Calculated properties

## Mg2RuH6 in Fm-3m, neutral Mg-on-Ru antisite, 72-atom cell
DSH results
calculated largest energy gap near the Fermi level: 4.589 eV
calculated highest occupied to lowest unoccupied eigenvalue gap: 4.589 eV

## 2H-tin disulfide in P-3m1, freestanding sheet, 2 ML
PBEsol+D3 results
m_e*: 0.38 m0